Simulation summary

Q: What does HISS give for Pt₉TiSc₂ [P4/mmm]?
A: The electronic DOS in a window of about ±0.4 eV centered on the Fermi energy is 0.403 states/eV per atom.

Q: What does MN12-L give for a neutral C vacancy in GeSiC [P-3m1] (24-atom cell)?
A: The electronic DOS in a window of about ±0.4 eV centered on the Fermi energy is 0.144 states/eV per atom.

Q: What does DFT (PBEsol) give for a neutral O vacancy (next to 2 Ti) in Sr3Ti2AlO9 [P-3m1] (45-atom cell)?
A: The electronic DOS in a window of about ±0.4 eV centered on the Fermi energy is 0.276 states/eV per atom.

Q: What does SOGGA11 give for IrZn15 [P-6m2]?
A: The electronic DOS in a window of about ±0.4 eV centered on the Fermi energy is 0.227 states/eV per atom.

Task: estimate the HSE12s result for a substitutional Nb impurity at the Ti site (Nb_Ti) in ordered Zr₀.₅Ti₀.₅Se₁.₅Te₀.₅ [P3m1] (substituted fraction x = 1/4).
Answer: electronic DOS in a window of about ±0.4 eV centered on the Fermi energy 0.261 states/eV per atom

Task: estimate the OFR2 result for Zr substituting for Ti in calcite-type TiBO3 [R-3c] (1 in 8).
Answer: electronic DOS in a window of about ±0.4 eV centered on the Fermi energy 0.378 states/eV per atom, spin polarization P close to the Fermi level 96.31 %, net spin magnetisation per cell 8 μB and largest on-site spin moment 1.070 μB

Task: estimate the r²SCAN+rVV10+SOC result for a neutral vacant Mg site (Va_Mg) (next to 10 Mg and 2 Zr) in NiZrMg₁₄ [P6̄m2] (periodic cell with 32 atoms).
Answer: electronic DOS in a window of about ±0.4 eV centered on the Fermi energy 0.498 states/eV per atom

Q: What does DFT (PBEsol) give for Cu₃PtLa₄ [Pmm2]?
A: The electronic DOS in a window of about ±0.4 eV centered on the Fermi energy is 0.946 states/eV per atom, the isotropic shear modulus μ (Hill approximation) is 13.31 GPa, the modulus of elasticity (Hill average) is 37.14 GPa, the highest zone-center phonon frequency of the computed cell is 144.4 1/cm, the ν (Hill average) is 0.396 and the longitudinal acoustic velocity (polycrystalline average) is 3.077 km s⁻¹.